Calculated properties

[HSE06 hybrid DFT] diamond cubic silicon, As_i center, charge 0, spin 1/2, about Cs symmetry, nucleus: Si with 4 Si at 2.31 to 2.38 Å, 2.83 Å from the atom with the most spin, mean of 2 alike (remark: the isotropic part lacks core polarization): ²⁹Si principal hyperfine coupling constant (smallest in magnitude) = -22.5 MHz, middle principal silicon-29 HFC value by magnitude = -25.1 MHz, largest-magnitude principal value of the ²⁹Si hyperfine tensor = -28.2 MHz
[HSE06 hybrid DFT] 4H-silicon carbide, (v_C–v_Si) defect complex, 4H polytype, charge -3, spin 1/2, on the hexagonal site of C and the quasi-cubic site of Si, about Cs symmetry, nucleus: Si with 3 C at 1.87 to 1.90 Å, with the most spin (remark: the isotropic part lacks core polarization): ²⁹Si principal hyperfine coupling constant (smallest in magnitude) = -373 MHz, middle principal silicon-29 HFC value by magnitude = -374 MHz, largest-magnitude principal value of the ²⁹Si hyperfine tensor = -522 MHz